We ran DFT-r2SCAN on a Zr-for-Sc substitution in MgScCrS4 in Imma (1-in-4 replacement) and found that its substitution energy is 1.2 eV.
When Li2TiN2 in P-3m1 is calculated with GAM, the energy of formation is -0.6 eV per atom.
When the (10-11) surface of SrCu2Se2 in P-3m1 (slab thickness = 9.5 Å) is calculated with DFT-HSE06, the ionization potential is 4.3 eV.
When Ru3Co3Ni2Al4 in P2/m is calculated with MS-PBEl, the density of states within about 0.4 eV of the Fermi level is 0.729 states/eV per atom, the spin polarisation near the Fermi level is -0.39 % and the largest spin moment on one atom is 1.207 μB.
We ran PBEsol+SOC on GdTaO4 in P2/c and found that its calculated band gap is 3.3 eV.
We ran HSE03 on the (11-20) surface of CoAl in P3m1 (slab thickness = 4.0 Å) and found that its calculated band gap is 0.0 eV. When bulk CoAl (Pm-3m) is measured, the band gap is 0 eV (metallic, no gap).
We ran DFT-r2SCAN on a (001)-oriented film of RbNaMgO2 (thickness ≈ 9 Å, indices referred to the ordered cell, Cs substituted for the outermost Rb) and found that its electron affinity is 1.2 eV.
We ran MACE-MPA-0 (machine-learned potential) on a Cd-for-Au substitution in L11-ordered AuCu (1-in-16 replacement) and found that its substitution energy is 0.0 eV.
We ran DFT-HSE06 on a Ge-for-Hg substitution in cinnabar HgTe (1-in-12 replacement) and found that its calculated widest gap near the Fermi level is 1.177 eV and its calculated gap between filled and empty levels is 1.177 eV. As measured, undoped HgTe (phase not stated) has a band gap of 0.0 eV (zero-gap material).
We ran DFT-HSE06 on a neutral As monovacancy (site 2 of 2) in YScAs2O8 in I-4m2 (36-atom supercell, referenced to the pure elements) (remark: doubtful: it includes the strain energy of another functional's geometry) and found that its defect formation energy is 9.2 eV.
When a neutral Se interstitial in PdNi5Se8 in I-4m2 (28-atom cell) is calculated with DFT-r2SCAN, the largest shift of a host atom is 1.849 Å.
We ran DFT-r2SCAN on the (001) surface of Ti2Te in C2/m (slab thickness = 9.4 Å) and found that its work function is 3.7 eV.
We ran AM05 on Re substituting for Ge in GeS2 in I-42d (1 in 10) (remark: doubtful: it includes the strain energy of another functional's geometry) and found that its substitution energy is 1.7 eV.
When a Se-for-B substitution (site 3 of 3) in omega-WB2 (1-in-32 replacement) is calculated with DFT-HSE06, the substitution energy is 4.8 eV.
We ran DFT-r2SCAN on the (10-11) surface of Co5Ge3 in P6_3/mcm (slab thickness = 9.3 Å) and found that its density of states within about 0.2 eV of the Fermi level is 0.442 states/eV per atom, its spin polarisation near the Fermi level is -21.38 % and its largest spin moment on one atom is 1.749 μB.
We ran DFT-PBEsol on L12 MnPt3 and found that its density of states within about 0.2 eV of the Fermi level is 0.820 states/eV per atom, its mean Fermi velocity is 4.039 10⁵ m/s, its spin polarisation near the Fermi level is 30.12 % and its largest spin moment on one atom is 3.768 μB. In experiments on it, the ordered moment is 3.6 μB (Cu3Au type, for Mn, 77 K, atomically ordered).
When a Mo-for-Al substitution in WAlO4 in C2/m (1-in-8 replacement) is calculated with optB86b-vdW (remark: doubtful: it includes the strain energy of another functional's geometry), the substitution energy is 4.8 eV.
When a Bi-for-Te substitution (next to 3 Pb and 3 Sn) in Pb3Sn2HgTe6 in P-1 (1-in-18 replacement) is calculated with BEEF-vdW, the density of states within about 0.4 eV of the Fermi level is 0.321 states/eV per atom.
We ran DFT-HSE06 on the (100) surface of MnFeSn4 in I422 (9.7 Å film) and found that its density of states within about 0.2 eV of the Fermi level is 0.449 states/eV per atom, its spin polarisation near the Fermi level is -27.72 % and its largest spin moment on one atom is 4.066 μB.
We ran DFT-r2SCAN on GaAl3P2As2 in Amm2 and found that its volume is 22 Å³ per atom.
We ran DFT-r2SCAN on a Re-for-Sn substitution in Sn6SiO8 in I-4m2 (1-in-12 replacement) and found that its lattice constant c is 10.35 Å and its change in volume per atom is -2.906 %.
When a neutral Sb monovacancy in ordered InP0.75Sb0.25 in R3m (32-atom supercell) is calculated with DFT-r2SCAN, the mean outward shift of the defect site's first shell of neighbours is -0.233 Å and the largest shift of a host atom is 0.477 Å.
When a Cl-for-S substitution (next to 2 Pb and 4 Sn) in SnPbS2 in Pmmm (1-in-12 replacement) is calculated with DFT-PBEsol, the lattice constant a is 4.175 Å, the lattice constant b is 5.847 Å, the lattice constant c is 12.28 Å, the mean distance from the doped site to its 6 nearest neighbours is 3.038 Å and the change in volume per atom is 1.655 %.
We ran DFT-HSE06 on Cd substituting for Sc in SrSc2O4 in Fd-3m (1 in 8) (remark: doubtful) and found that its calculated gap between filled and empty levels is 0.282 eV.
When a neutral Al-on-Zr antisite in Zr2Al2Si2C5 in R-3m (33-atom supercell) is calculated with TASK, the density of states within about 0.4 eV of the Fermi level is 0.088 states/eV per atom.
When the (001) surface of FeAl3 in P4_2/mnm (slab thickness = 15.7 Å) is calculated with DFT-PBEsol, the electron affinity is 3.8 eV.
We ran DFT-r2SCAN on a neutral O vacancy (site 4 of 4) in Co2P2O7 in P21/c (44-atom cell) (remark: not the ground state) and found that its net spin moment of the cell is 24 μB and its largest spin moment on one atom is 2.676 μB.
We ran DFT-PBEsol on Ba2LaRu6Sb6 in Fmmm (remark: doubtful: it relaxed to a cell whose proportions differ from the given one's by over 8%) and found that its density of states within about 0.4 eV of the Fermi level is 0.502 states/eV per atom and its energy of mixing from BaRu2Sb2 and LaRu2Sb2 in the I4/mmm structure is 15.98 meV/atom.
When a Na-for-Ca substitution in CaMnF6 in Fm-3m (1-in-4 replacement) is calculated with vdW-DF2, the calculated widest gap near the Fermi level is 2.138 eV and the calculated gap between filled and empty levels is 0.000 eV.
We ran DFT-r2SCAN on a Cl-for-S substitution (site 10 of 10) in Ta3S5 in P1 (10% Cl-doped) and found that its net spin moment of the cell is 1.023 μB and its largest spin moment on one atom is 0.585 μB.
We ran r2SCAN+SOC on the (001) surface of MoRh2 in Pnma (slab thickness = 8.2 Å) and found that its density of states within about 0.2 eV of the Fermi level is 0.758 states/eV per atom.
When Sr5Ca in P4/mmm is calculated with DFT-PBEsol, the volume is 49 Å³ per atom.